compound & space group & theory & remark & mixing energy relative to CoNiB2 and CoPtB2 in the C2/m structure [meV atom⁻¹] \\
\hline
monoclinic Co2NiPtB4 & Cm & r2SCAN & doubtful: the cell and its end members may not have kept one structure & 13.10 \\